DFT results

When the (110) facet of rocksalt ScN (#225) (11.2-Å-thick slab) is calculated with DFT (LDA), the work function φ is 3.56 eV. When the (001) facet of cubic Na$_3$SbSe$_4$ (11.1-Å-thick slab) is calculated with revPBE+D3(BJ), the E$_{vac}$ − E$_{CBM}$ is 4.54 eV. We ran DFT (LDA) on the (110) facet of PtNiSi$_2$ (#26) (8.8-Å-thick slab) and found that its work function φ is 4.96 eV. We ran DFT-PBE on a (10-10) film of Sc2Pb (about 9 Å thick, with Y for the outermost Sc) and found that its work function φ is 3.13 eV. When a free-standing 2D crystal of orthorhombic Bi$_2$S$_3$ (1 layer thick) is calculated with PBE+D3(BJ), the electron effective mass m* is 0.31 m_0. When the (0001) facet of C40 VSi$_2$ (10.5-Å-thick slab) is calculated with BLYP, the DOS near E$_F$ (about ±0.2 eV) is 0.622 states/eV per atom, the DOS spin polarization near E$_F$ is -9.07 % and the maximum local spin moment is 1.159 μB. We ran SevenNet-l3i5+D3(BJ) (machine-learned potential) on a sheet of BiSb3Se4Te2 (Pm) (1 layer) and found that its cleavage energy is 0.41 J m-2. We ran DFT (LDA) on the (100) surface of Cd3STe2 (I-4m2) (6.8 Å film) (remark: doubtful: it includes the strain energy of another functional's geometry) and found that its specific surface energy is 0.45 J m-2. We ran DFT (LDA) on the (110) facet of zincblende BAs (11.8-Å-thick slab) (remark: doubtful: it includes the strain energy of another functional's geometry) and found that its specific surface energy is 1.83 J m-2. We ran DFT-PBE on a free-standing 2D crystal of CdTiBr$_3$Cl$_3$ (remark: doubtful: the cell and its end members may not have kept one structure) and found that its enthalpy of mixing from the two-dimensional end members CdTiCl$_6$ and CdTiBr$_6$ of the same structure type is -3.607 meV/atom. We ran DFT-PBEsol on ScIn$_3$Al$_2$N$_6$ (#156) and found that its computed width of the largest electronic gap close to E$_F$ is 0.776 eV and its computed HOMO-LUMO energy gap ΔE$_{HL}$ is 0.776 eV. When the (0001) facet of Ni$_2$O$_3$ (#167) (8.8-Å-thick slab) is calculated with DFT (r2SCAN) (remark: doubtful: it includes the strain energy of another functional's geometry), the specific surface energy is 0.97 J m-2. We ran DFT (r2SCAN) on the neutral Si vacancy (site 7 of 7) in Ge$_2$Si$_7$C$_3$ (#8) (supercell of 36 atoms) and found that its maximum atomic displacement in the host lattice is 0.355 Å. When a V$_\text{Al}^{0}$ center (site 3 of 4) in Al$_4$GaInN$_6$ (Cm) (vs. pure elements, 24 atoms/cell) is calculated with SevenNet-l3i5 (machine-learned potential), the E$_{form}$ is 9.24 eV. When the (110) facet of SrZn$_2$N$_2$ (#10) (5.1-Å-thick slab) is calculated with vdW-DF (remark: doubtful: it includes the strain energy of another functional's geometry), the specific surface energy is 0.41 J m-2. We ran DFT (LDA) on ordered Bi$_2$Te$_{1.5}$Se$_{1.5}$ (#166) and found that its K$_0$ is 48 GPa. We ran MACE-MPA-0 (machine-learned potential) on the (001) facet of neighborite (NaMgF$_3$) (8.0-Å-thick slab) and found that its specific surface energy is 0.69 J m-2. We ran DFT (r2SCAN) on a neutral C vacancy (next to 3 Hf and 1 Si) in HfSiC2 (R3m) (28-atom cell, from the pure elements) (remark: doubtful: it includes the strain energy of another functional's geometry) and found that its E$_{form}$ is 1.78 eV. We ran PET-MAD-S 1.6 (machine-learned potential) on Ge$_3$Si$_2$C (#44) and found that its Debye temperature from elastic wave velocities is 470.7 K. We ran SevenNet-l3i5+D3(BJ) (machine-learned potential) on Hg$_2$Mg$_3$S$_2$Te$_3$ (#8) and found that its V/N is 29.8 Å^3/atom. We ran DFT-PBE on the (010) facet of M-YTaO$_4$ (11.1-Å-thick slab) and found that its specific surface energy is 1.28 J m-2. When the (001) facet of orthorhombic BaCl$_2$ (9.4-Å-thick slab) is calculated with PBE0@PBE, the computed smallest valence-to-conduction band gap at the same k-point is 7.263 eV. We ran DFT (r2SCAN) on Nb substituting for Ta (site 2 of 2) in TiTa3C4 (Pmmm) (1 in 12) and found that its substitution energy is 0.11 eV. When Sn on the Al site in B2 NiAl (on 1 of 16 sublattice sites) is calculated with DFT-PBE, the DOS near E$_F$ (about ±0.4 eV) is 0.418 states/eV per atom. When a free-standing 2D crystal of ordered WSe$_{1.5}$S$_{0.5}$ (#8) (1 layer thick) is calculated with HSE06@PBE, the computed energy band gap is 2.18 eV. We ran DFT (r2SCAN) on the neutral Li vacancy (site 2 of 3) in layered Li$_2$MnO$_3$ (#12) (36-atom supercell, elemental reference states) (remark: doubtful: it includes the strain energy of another functional's geometry) and found that its E$_{form}$ is 4.96 eV. When Li$_4$CaMgSi$_2$ (#160) is calculated with DFT (r2SCAN), the DOS near E$_F$ (about ±0.4 eV) is 0.123 states/eV per atom. When Te on the Se site in a sheet of ordered InSe$_{0.5}$S$_{0.5}$ (on 1 of 9 sublattice sites) is calculated with PET-OMat-S+D3(BJ) (machine-learned potential), the substitution energy is 0.56 eV. We ran DFT-PBEsol on Lu$_2$TaNbO$_8$ (#119) and found that its ΔH$_f$ is -3.14 eV per atom. We ran SevenNet-l3i5 (machine-learned potential) on neutral antisite Pb on the Se sublattice in ordered PbS$_{0.5}$Se$_{0.5}$ (#166) (52-atom supercell, elemental reference states) and found that its E$_{form}$ is 2.35 eV. We ran DFT-PBE on the (100) surface of MnGaGe (P4/nmm) (3.9 Å film) and found that its specific surface energy is 1.11 J m-2. We ran DFT-PBEsol on the (100) surface of C54 TiGe2 (Fddd) (5.0 Å film) and found that its average nearest-neighbour interatomic distance is 2.507 Å, its slab thickness between the outermost nuclei is 3.436 Å and its minimum nearest-neighbour distance is 2.460 Å.